First-principles data

## Mn3Pt2 [P4/mmm], -1% uniaxial strain along [100]
AM05 results
remark: not the ground state; doubtful
net spin moment: 1.76 μB per atom

## TaNa3Se4 [I-42m], at a pressure of 3 GPa
r2SCAN results
lattice parameter c: 11.62 Å
density: 4.084 g/cm³
mean nearest-neighbour distance: 2.523 Å
shortest Na nearest-neighbour distance: 2.736 Å
distance from sodium to the furthest atom in its first coordination sphere: 2.813 Å
(V − V0)/V0: -10.38 %

## Sn2HfGeO8 [Cmm2]
PBEsol results
remark: without LO-TO splitting
highest optical phonon frequency at Γ: 775 cm⁻¹

## NiAs-type TiSe, (11-20) plane strained biaxially by +2%, remaining dimensions unchanged
rVV10 results
N(E) within ~0.2 eV of EF: 0.712 states/eV per atom
E_strain: 11.03 meV/atom
⟨σ∥⟩ (tension positive): 4.804 GPa